First-principles data

r2SCAN+rVV10 run on Mo(S0.3665Te0.6335)2 (space group P63/mmc), disordered solid solution finished: formation enthalpy = -0.53 eV per atom
r2SCAN+rVV10 run on (110)-oriented Rb2S3 surface (space group Cmc21), outermost layer Rb, subsurface S and S finished: mean in-plane tensile surface stress = 0.0 N/m
HSE06 run on Cu3GaAl2Se6 (space group C2), substitutional Fe impurity at the Cu site, Wyckoff site 2a, x = 0, y = 0, z = 0 finished: E(0/+) - E_VBM = 1.16 eV, donor ionization energy (0/+) = 0.75 eV
r2SCAN+rVV10 with HSE06 band edges run on stibnite Sb2S3, substitutional O impurity at the S site, 4c site at fractional coordinates (0.2, 0.25, 0.31), growth optimized for forming this defect (remark: further charges may be stable) finished: ΔHf (EF = E_VBM + Eg/2) = 0.54 eV
r2SCAN+rVV10 run on WMoS4 (space group P-6m2) finished: formation enthalpy = -0.95 eV per atom
r2SCAN with HSE06 band edges run on Sr6ZrO8 (space group Fm-3m), substitutional Cl impurity at the O site, Wyckoff position 24e at (0.21, 0, 0) (remark: further charges may be stable) finished: zero-phonon transition energy for hole capture by the q = 0 defect = 4.79 eV, reorganization energy for hole capture by the q = 0 defect = 1.19 eV, mean energy of the phonons coupled to hole capture by a centre of charge 0 = 57 meV, HR factor S, lower limit (h⁺ capture, charge state 0) = 20.8, classical hole capture barrier from the configuration coordinate diagram (initial charge 0) = 2.71 eV, emission peak energy for radiative hole capture in charge state 0 = 3.60 eV
r2SCAN run on (114)-oriented Pt4Zn3Al surface (space group I4/mmm), outermost layer Pt4Zn3Al, subsurface Pt4Zn3Al finished: specific surface energy = 1.40 J/m2
r2SCAN with HSE06 band edges run on LaSiBO5 (space group P31), F on O's site, site 3a at 0.55 0.4 0.67, in the growth that favours it most (remark: further charges may be stable) finished: E_form at the VBM (q = +1) = -2.91 eV, E_form at the VBM (q = 0) = 2.43 eV, E_form at the VBM (q = -1) = 6.95 eV
r2SCAN run on Ta6S (space group P-1), (010) surface, ending in Ta over Ta and S finished: work function = 3.80 eV
r2SCAN+rVV10 run on cotunnite-type PbBr2 (space group Pnma), (101) surface, ending in Br over Pb, from the bulk band edges finished: electron affinity = 3.54 eV
DD-RSH-CAM run on Cu2MgSiSe4 (space group Pmn21), N on Se's site, site 2a at 0 0.7 0.34 (remark: further charges may be stable) finished: acceptor ionization energy (-/0) = 1.24 eV, E_CBM - E(-/0) = 1.68 eV
HSE06 run on (100)-oriented LiN3 surface (space group C2/m), outermost layer N, subsurface LiN, from the bulk band edges finished: ionization potential (IP) = 6.79 eV
r2SCAN+rVV10 with HSE06 band edges run on Ba3Si2As4 (space group C2/c), substitutional P impurity at the As site, Wyckoff position 8f (0.25, 0.2, 0.29), at the chemical potential limit most favorable to the defect finished: E_form at the VBM (q = +1) = 0.13 eV, E_form at the VBM (q = 0) = 0.14 eV
r2SCAN run on (0001)-oriented D019 WCo3 surface (space group P63/mmc), outermost layer WCo3, subsurface WCo3 finished: work function = 5.04 eV
r2SCAN with HSE06 band edges run on Mg5CdS6 (space group C2/m), substitutional N impurity at the S site, Wyckoff position 8j (0.24, 0.17, 0.25) finished: ZPL energy for electron capture by the 0 charge state = 2.59 eV, E_rel (e⁻ capture at q = 0) = 0.80 eV, mean phonon energy ħω for electron capture at q = 0 = 33 meV, Huang–Rhys factor S (lower bound, electron capture, q = 0) = 24.3, classical barrier for electron capture by multiphonon emission at a center of charge 0 = 0.99 eV, PL band maximum ħω_max for radiative capture of a CBM electron in charge state 0 = 1.78 eV
r2SCAN with HSE06 band edges run on double perovskite Ba2CaTeO6, substitutional Sb impurity at the Te site, in the growth regime where the defect forms most readily finished: ΔHf (EF = E_VBM + Eg/2) = -1.07 eV